First-principles data

compound & symmetry & case & theory & remark & result \\
\hline
AlGa$_{2}$YN$_{4}$ & Pmm2 & sulfur substitutional on nitrogen (SN) (next to 2 Al and 2 Ga), 6.25% S & hybrid DFT (HSE06) & - & calculated maximum bandgap in the neighbourhood of the Fermi energy 2.585 eV; calculated HOMO-LUMO gap 0.000 eV \\
InLaOSe$_{2}$(100) surface & P4/nmm & 4.1 Å film & hybrid DFT (HSE06) & - & surface formation energy 0.29 J m-2 \\
α-lithium iridate(010) surface & C2/m & 12.6 Å film & DFT (PBEsol) & - & surface formation energy 2.55 J m-2 \\
U$_{2}$N$_{2}$Te(101) surface & I4/mmm & 7.3 Å film & hybrid DFT (HSE06) & doubtful: it includes the strain energy of another functional's geometry & surface formation energy 0.92 J m-2 \\
AuRbSeS$_{2}$(100) surface & C2/c & 12.1 Å film & revTPSS & doubtful: the cells may differ in a second way, such as a distortion that only some of them made, so their differences needn't come from the stated change & IP 5.01 eV \\
Pt$_{2}$MgSi$_{2}$ & C2/m & neutral carbon interstitial (C$_{\mathrm{i}}$), 30-atom cell & WC & - & electronic DOS in a window of about ±0.4 eV centered on the Fermi energy 0.270 states/eV per atom \\
Mg2Zn5STe6 & R3m & neutral Te vacancy (site 1 of 6), 42-atom cell, from the pure elements & DFT (r2SCAN) & - & formation enthalpy 3.13 eV \\
dimagnesium germanide(10-10) surface & P-62m & 12.3 Å film & MS-B86bl & - & electronic DOS in a window of about ±0.2 eV centered on the Fermi energy 0.243 states/eV per atom \\